Calculated properties

We ran RPBE on Ru at the Σ17 (530)[001] symmetric tilt grain boundary in bcc Mo (one solute atom per 0.87 nm²) (remark: only its sign in r2SCAN was checked against measurements) and found that its Rice-Wang strengthening energy per solute atom (positive = strengthening, negative = embrittling), solute left at its as-cleaved site is 0.11 eV.
When sulfur at the [1-10] tilt Σ11 (332) symmetric coincidence-site-lattice grain boundary in FCC Cu (1 solute atom per 1.20 nm²) is calculated with r2SCAN (remark: only its sign was checked against measurements), the Rice-Wang embrittlement energy per solute atom, signed negative for embrittlers and positive for cohesion enhancers, solute at its lowest-energy site on either fracture surface is -1.85 eV and the change in work of separation per unit area (solute at its most stable site on either fracture surface) is -0.25 J/m2.
We ran RPBE on S substituting for Ti at the metastable form of the coincidence interface of C54 TiSi2(001) with N-terminated wurtzite AlN(000-1) (1 solute atom/0.79 nm², supercell matching 4:9 surface cells, rotation θ = 0.1°, ε(AlN) = 2.5%, 1.9%, with a < b < c) (remark: the same calculation in r2SCAN missed its lab check; an idealized interface, with no sites tried inside the AlN; the clean interface may be only metastable; the fracture surfaces are metastable; the conductor would break within itself first) and found that its Rice-Wang change in cleavage work per impurity atom (negative when embrittling), impurity left on the TiSi₂ side of the cleaved interface is -1.36 eV.
We ran RPBE on an interstitial N atom at the coincidence interface formed by the Al₃Sc(111) and Ti(0001) surfaces (0.87 nm² of interface per solute atom, supercell with 1:4 surface cells, rotation angle 0°, in-plane strains in Ti of -1.6% and -1.6%) (remark: the same calculation in r2SCAN missed its lab check; an idealized interface, with no sites tried inside the Ti; a lower, rearranged form isn't counted; the conductor would break within itself first) and found that its change in ideal work of separation per segregant atom, Rice-Wang thermodynamic model, segregant on the Ti fracture surface (negative if embrittling) is -0.94 eV.
We ran r2SCAN on Sn substituting for Ti at the (011) twin boundary in C54 TiSi2 (one solute atom per 1.13 nm², with a the shortest axis and c the longest) (remark: not checked against measurements; the fracture surfaces are metastable) and found that its Rice-Wang embrittlement energy per solute atom, signed negative for embrittlers and positive for cohesion enhancers, solute at its lowest-energy site on either fracture surface is -3.15 eV, its change in work of separation per unit area (solute at its most stable site on either fracture surface) is -0.45 J/m2 and its E_seg^FS (substitutional in bulk TiSi₂ → lowest-energy site on either fracture surface, negative = bound) is -4.10 eV.
When Co at the coincidence interface of Ru(0001) with β-Si₃N₄(0001) (1 solute per 1.58 nm², 25:3 surface unit cell match, twist angle 30°, Si₃N₄ strain 2.6% and 2.6%) is calculated with PBEsol (remark: the same calculation in r2SCAN missed its lab check; an idealized interface, with no sites tried inside the Si3N4; includes a transfer of charge that parted faces wouldn't have), the Rice-Wang change in cleavage work per impurity atom (negative when embrittling), impurity left on the Si₃N₄ side of the cleaved interface is 1.50 eV.
We ran PBEsol on C substituting for Si at the coincidence interface of C54 TiSi2(001) with Si-terminated 3C-SiC(111) (1 solute atom/0.59 nm², supercell matching 3:7 surface cells, rotation θ = 10.7°, ε(SiC) = 1.6%, 1%, with a < b < c) (remark: the same calculation in r2SCAN missed its lab check; an idealized interface, with no sites tried inside the SiC) and found that its Rice-Wang change in cleavage work per impurity atom (negative when embrittling), impurity left on the TiSi₂ side of the cleaved interface is -0.54 eV.
When interstitial O at the Σ3 (111)[1-10] symmetric tilt grain boundary in CsCl-type RuAl (one solute atom per 0.62 nm²) is calculated with PBEsol (remark: not checked against measurements; the fracture surfaces are metastable), the Rice-Wang embrittlement energy per solute atom, signed negative for embrittlers and positive for cohesion enhancers, solute at its lowest-energy site on either fracture surface is -1.24 eV.